DFT results

Hg8N4ICl3 (No. 164) / HSE06 / enthalpy of formation: 0.14 eV per atom
Na4InRh3Se8 (No. 166) / HSE06 / enthalpy of formation: -0.89 eV per atom
K2SnSeTe (No. 11) / HSE06 / enthalpy of formation: -0.91 eV per atom
SrMgGe (No. 62) / SevenNet-0+D3(BJ) (machine-learned potential) / enthalpy of formation: -0.59 eV per atom